ωB97X-D3(BJ) gives gaseous Co(C2Me2)(CO)2(NO) (name: (2-butyne)dicarbonyl(nitrosyl)cobalt) a Hirshfeld charge on Co of 0.03 e, a Hirshfeld charge on the 2-butyne ligand of 0.13 e, a Hirshfeld charge on each CO ligand of 0.00 e and a Hirshfeld fragment charge, NO of -0.16 e.